Computed values

Within HSE06, a substitutional P impurity at the Bi site in paraguanajuatite (dibismuth triselenide) is found to have a d_min(P–Se), q = +2 of 2.20 Å, a phosphorus displacement from the lattice site in the +2 charge state of 0.84 Å, a d_min(P–Se), q = 0 of 2.32 Å and a phosphorus displacement from the lattice site in the 0 charge state of 0.26 Å.